Computed values

When the band of the antisymmetric C-H stretch of CH3 bonded to C (4 modes per cell) at the reacting site after the step O-H* + Hf(MeCp)2Me(OMe) → O-Hf(MeCp)2Me* + MeOH on α-cristobalite SiO2(101) with 4.9 single silanols per nm² (1.6 nm² cell) is calculated with rev-vdW-DF2 (remark: not checked against measurements; the product may have lower forms), the out-of-plane IR intensity per cell is 8.3 km/mol.